Computed values

DD-PBE0 on HSE06 geometries run on cubic Y2O3 (Ia-3), Si on Y's site next to a vacancy of Y, charge -1, spin 1/2, on the Y site with 6 O at a mean 2.28 Å and the Y site with 6 O at a mean 2.28 Å, about C1 symmetry, nucleus: Y with 6 O at 2.19 to 2.53 Å, 2.19 Å from the atom with the most spin (remark: this charge is never the stable one; the isotropic part lacks core polarization) finished: isotropic HFCC of ⁸⁹Y = 9.22 MHz, ⁸⁹Y dipolar hyperfine coupling constant T (A∥ = A_iso + 2T) = 0.05 MHz